Simulation summary

Q: What does optPBE-vdW give for the (001) surface of PuSb (Fm-3m) (12.3 Å film)?
A: The electronic density of states near the Fermi level (within about 0.2 eV) is 3.975 states/eV per atom, the electron spin polarization in an energy window around E_F is 97.12 % and the maximum site-projected spin moment is 5.123 μB.

Task: estimate the DFT (LDA) result for the (100) surface of CaPdNiP2 (I-4m2) (8.0 Å film).
Answer: electronic density of states near the Fermi level (within about 0.2 eV) 0.423 states/eV per atom

Task: estimate the DFT-r2SCAN result for the trigonal Mg2In7(0001) surface (P-31m, trigonal) (t_film = 21.9 Å) (remark: doubtful: the k-mesh, or the interpolation on it, may be too coarse).
Answer: electronic density of states near the Fermi level (within about 0.2 eV) 0.336 states/eV per atom

Q: What does DFT-r2SCAN give for the hexagonal La3Co3Sb(0001) surface (P6_3/m, hexagonal) (t_film = 8.5 Å)?
A: The electronic density of states near the Fermi level (within about 0.2 eV) is 0.557 states/eV per atom, the electron spin polarization in an energy window around E_F is -24.86 % and the maximum site-projected spin moment is 0.590 μB.